{"compound": "MnTi2N2", "space_group": "P4/nmm", "system": "element: Ti", "method": "r2SCAN, with a core hole", "mean Ti 2p3/2 binding energy with a core hole [eV]": 454.52, "range of the Ti 2p3/2 binding energies over the sites [eV]": 0.62}